DFT results

Compound  Space group  Theory  Result
hafnium cobalt silicide Hf3Co4Si4  Immm  DFT-r2SCAN  largest atomic moment 0.56 μB; magnetisation 0.15 T; size of the spin polarisation at Fermi level 1 %; lead of parallel spins over the best other order 6 meV per magnetic atom
rubidium protactinium oxide RbPaO3  Pm-3m  a photodiode's simulation (drift-diffusion, with HSE06's gap and AMSET on r2SCAN's bands)  bandwidth-efficiency product 0.00 GHz; quantum efficiency at 266 nm 0.00 %